According to GGA-PBEsol, Ti2NiAl9 (space group P-1) has a calculated band-gap energy of 0.00 eV. According to GGA-PBEsol, Ga2B4As3Sb3 (space group P3m1) has a volume per atom of 18.6 Å³/atom.